First-principles data

formula, symmetry, functional, result
AgSc2Sn, Fm-3m, r²SCAN, imaginary part of the dielectric constant due to interband transitions at 0.5 eV 28; imaginary part of the dielectric constant due to interband transitions at 0.75 eV 23; imaginary part of the dielectric constant due to interband transitions at 1 eV 27; imaginary part of the dielectric constant due to interband transitions at 1.25 eV 28; imaginary part of the dielectric constant due to interband transitions at 1.5 eV 27; imaginary part of the dielectric constant due to interband transitions at 2 eV 14
Cu5In, C2/m, r²SCAN, imaginary part of the dielectric constant due to interband transitions at 0.5 eV 32; imaginary part of the dielectric constant due to interband transitions at 0.75 eV 8.5; imaginary part of the dielectric constant due to interband transitions at 1 eV 3.6; imaginary part of the dielectric constant due to interband transitions at 1.25 eV 2.0; imaginary part of the dielectric constant due to interband transitions at 1.5 eV 1.4; imaginary part of the dielectric constant due to interband transitions at 2 eV 1.9
Co4HfIr, F-43m, r²SCAN, imaginary part of the dielectric constant due to interband transitions at 3 eV 22; imaginary part of the dielectric constant due to interband transitions at 5 eV 7.5
CuRu2Sc4, R-3m, r²SCAN, imaginary part of the dielectric constant due to interband transitions at 0.5 eV 53; imaginary part of the dielectric constant due to interband transitions at 0.75 eV 49; imaginary part of the dielectric constant due to interband transitions at 1 eV 43; imaginary part of the dielectric constant due to interband transitions at 1.25 eV 27; imaginary part of the dielectric constant due to interband transitions at 1.5 eV 26; imaginary part of the dielectric constant due to interband transitions at 2 eV 23
GeTe, R-3m, r2SCAN+rVV10, imaginary part of the dielectric constant due to interband transitions at 0.5 eV 2.6; imaginary part of the dielectric constant due to interband transitions at 0.75 eV 8.9; imaginary part of the dielectric constant due to interband transitions at 1 eV 12; imaginary part of the dielectric constant due to interband transitions at 1.25 eV 13; imaginary part of the dielectric constant due to interband transitions at 1.5 eV 16; imaginary part of the dielectric constant due to interband transitions at 2 eV 15
Ca2GaNi4P3, P-4m2, r²SCAN, imaginary part of the dielectric constant due to interband transitions at 3 eV 6.4; imaginary part of the dielectric constant due to interband transitions at 5 eV 8.4
FeNi7, Fm-3m, r²SCAN, imaginary part of the dielectric constant due to interband transitions at 3 eV 15; imaginary part of the dielectric constant due to interband transitions at 5 eV 4.4
Co4Ge12InYb7, P4/m, r²SCAN, imaginary part of the dielectric constant due to interband transitions at 3 eV 16; imaginary part of the dielectric constant due to interband transitions at 5 eV 9.9
TaW8, I4/mmm, r²SCAN, imaginary part of the dielectric constant due to interband transitions at 3 eV 20; imaginary part of the dielectric constant due to interband transitions at 5 eV 19
C2K2O6Rb, R-3m, r²SCAN, imaginary part of the dielectric constant due to interband transitions at 3 eV 0.00; imaginary part of the dielectric constant due to interband transitions at 5 eV 0.00
H6NaNiY, F-43m, r²SCAN, imaginary part of the dielectric constant due to interband transitions at 3 eV 4.6; imaginary part of the dielectric constant due to interband transitions at 5 eV 5.6
CuGa2, I4/mcm, r²SCAN, imaginary part of the dielectric constant due to interband transitions at 3 eV 11; imaginary part of the dielectric constant due to interband transitions at 5 eV 4.7
SeTe3, Cmmm, r2SCAN+rVV10, imaginary part of the dielectric constant due to interband transitions at 3 eV 0.92; imaginary part of the dielectric constant due to interband transitions at 5 eV 0.26
Hf3In4, P4/mbm, r²SCAN, imaginary part of the dielectric constant due to interband transitions at 3 eV 17; imaginary part of the dielectric constant due to interband transitions at 5 eV 9.4
BiMg4Pd, C2/c, r²SCAN, imaginary part of the dielectric constant due to interband transitions at 0.5 eV 52; imaginary part of the dielectric constant due to interband transitions at 0.75 eV 44; imaginary part of the dielectric constant due to interband transitions at 1 eV 37; imaginary part of the dielectric constant due to interband transitions at 1.25 eV 38; imaginary part of the dielectric constant due to interband transitions at 1.5 eV 33; imaginary part of the dielectric constant due to interband transitions at 2 eV 24
AlIn2Y3, P4/mmm, r²SCAN, imaginary part of the dielectric constant due to interband transitions at 0.5 eV 16; imaginary part of the dielectric constant due to interband transitions at 0.75 eV 18; imaginary part of the dielectric constant due to interband transitions at 1 eV 34; imaginary part of the dielectric constant due to interband transitions at 1.25 eV 38; imaginary part of the dielectric constant due to interband transitions at 1.5 eV 37; imaginary part of the dielectric constant due to interband transitions at 2 eV 26